Computed values

We ran r2SCAN on Sb4SeTe5 in C2/m (remark: doubtful: it includes the strain energy of another functional's geometry) and found that its ΔHf is -0.16 eV per atom.